DFT results

Compound	System	Functional	Remark	C 1s binding energy (referenced to the vacuum level of the adsorbate-free surface, calibrated to one measured line) [eV]
(101) face of alpha-cristobalite SiO2 carrying 4.9 hydroxyls per square nanometre as single silanols	C atom (in C4H11N2, which has no bond to the surface; bonded to 3 H and N; one of 2 alike) of reacted N,N'-dimethylacetamidine (turned into C4H11N2 (with H from the slab, with no bond to the surface)), surface concentration Γ = 0.61 nm⁻²	PBEsol ΔSCF on r2SCAN+rVV10 geometries	its lab check passed, but had no case like this; other products may be lower	291.94